Simulation summary

beta-nickel monoaluminide, +1% biaxial strain in the (001) plane by MACE-MPA-0 (machine-learned potential) (remark: without LO-TO splitting) => top zone-centre optical mode 271 cm⁻¹
tetragonal HfO2 (hafnia) (space group P4_2/nmc) by PW91 (remark: without LO-TO splitting) => top zone-centre optical mode 654 cm⁻¹; vs expt.: HfO2 (monoclinic, P21/c): highest zone-centre phonon = 774 cm⁻¹ (highest Raman-active mode, Raman spectroscopy)
monoclinic SiBr3 (hexabromodisilane) (space group C2/m), +2.25% shear strain between [100] and [010] by r2SCAN+D3(BJ) (remark: without LO-TO splitting) => top zone-centre optical mode 554 cm⁻¹
FeS, sheet by DFT (PBEsol) (remark: without LO-TO splitting) => top zone-centre optical mode 423 cm⁻¹
trigonal ordered CdSe0.75Te0.25 (space group P3m1) by DFT (r2SCAN) (remark: without LO-TO splitting) => top zone-centre optical mode 193 cm⁻¹
trigonal Al3 Ga2 In1 Sb6 (space group P31m) by DFT (PBE) (remark: without LO-TO splitting) => top zone-centre optical mode 301 cm⁻¹
hexagonal ordered ScIn0.5Ga0.5O3 (space group P-6m2) by SevenNet-0 (machine-learned potential) (remark: without LO-TO splitting) => top zone-centre optical mode 678 cm⁻¹
NiAs-type titanium arsenide (space group P6_3/mmc), -0.8% biaxial strain in the (0001) plane by PET-MAD-S 1.6 (machine-learned potential) (remark: without LO-TO splitting) => top zone-centre optical mode 274 cm⁻¹
tetragonal I1 Na1 Si1 Sr2 (space group P4mm), -2% uniaxial strain along [001] by PET-OMat-S (machine-learned potential) (remark: without LO-TO splitting) => top zone-centre optical mode 277 cm⁻¹
rhombohedral Mn1 O8 Pb3 V1 (space group R3m) by SevenNet-0 (machine-learned potential) (remark: without LO-TO splitting) => top zone-centre optical mode 829 cm⁻¹
CrTaS4 (space group P-6m2) by optB88-vdW (remark: without LO-TO splitting) => top zone-centre optical mode 447 cm⁻¹
orthorhombic Al2 Ni1 (space group Immm), -2.4% biaxial strain in the (001) plane by DFT (PBE) (remark: without LO-TO splitting) => top zone-centre optical mode 430 cm⁻¹